Computed values

Compound	Space group	Functional	Result	measured
tetragonal ordered Hf0.5Ti2.5Mn2	P4/mmm, #123	DFT (r2SCAN)	magnetisation μ0M 0.23 T; electron spin polarisation at εF -47 %	-
La3EuZr4O14	R-3m	DFT (r2SCAN)	magnetisation μ0M 0.22 T	-
orthorhombic Cu2SnY2	Immm, #71	DFT (r2SCAN)	magnetisation μ0M 0.091 T; electron spin polarisation at εF 12 %	-
epsilon-diiron nitride	-	DFT (r2SCAN)	magnetisation μ0M 0.73 T; electron spin polarisation at εF -7 %	Fe2N (ζ, Pbcn): saturation moment per atom = 0.033 μB (0 K)